crystal	space group	system	functional	remark	result
silicon carbide (SiC)	P63mc	substitutional Ge on the Si site at the C core of the basal 90° Shockley partial dislocation, 4H polytype, Burgers vector 1/3⟨1-100⟩, line along ⟨11-20⟩, glide plane (0001), core structure: glide set, with the single-period reconstruction, one defect per 12.3 Å of line	HSE06 on r²SCAN geometries	not checked against measurements	stable q (core site, E_F − E_V = E_g/2) 0.00 e; thermodynamically stable defect charge state in bulk, midgap Fermi level 0.00 e
h-BN	P63/mmc	Al on B's site next to O on N's site, at the measured lattice, charge -1	r²SCAN	such values missed their lab check, which had only other elements	B 1s binding-energy shift from the defect-free crystal in the initial-state approximation (average of 2 atoms 2.1 Å from the defect center) 0.59 eV; B 1s binding-energy shift from the defect-free crystal in the initial-state approximation (average of 2 atoms 2.6 Å from the defect center) -0.90 eV; B 1s XPS binding energy shift from the pristine host (initial-state approximation, one atom 2.8 Å away from the defect center) -2.16 eV; B 1s binding-energy shift from the defect-free crystal in the initial-state approximation (average of 2 atoms 3.0 Å from the defect center) -1.03 eV; B 1s binding-energy shift from the defect-free crystal in the initial-state approximation (average of 2 atoms 4.4 Å from the defect center) -1.12 eV
splitting of adsorbed O2 into 2 adsorbed oxygen atoms on the rhodium (211) surface bearing 1.7 acetylacetonate groups per square nanometer	-	1.78 nm² cell, acac: acetylacetonate	optB88-vdW//rev-vdW-DF2	the same calculation in rev-vdW-DF2 missed its lab check on clean surfaces' barriers; an adsorbed state may be short-lived	activation barrier relative to the adsorbed reactant 0.16 eV
A-type lanthanum oxide	-	Y_La-H_i complex, charge 0, spin 1/2, about Cs symmetry, nucleus: O with 4 La at 2.36 to 2.44 Å and 1 H at 2.45 Å, 2.45 Å from the atom with the most spin, mean of 2 alike	r²SCAN on HSE06 geometries	this charge is never the stable one; in a test radical the isotropic part was over 25% off the all-electron value	isotropic ¹⁷O HFCC -14.5 MHz; A_dip(¹⁷O) (A∥ = A_iso + 2A_dip) -10.8 MHz